Calculated properties

Formula	Symmetry	Functional	Electron effective mass m<sub>e</sub>* along the b direction [mₑ]	Electron m* (∥ a) [mₑ]
ordered Cs<sub>0.75</sub>K<sub>0.25</sub>Te	Immm, no. 71	r2SCAN+rVV10	0.14	2.2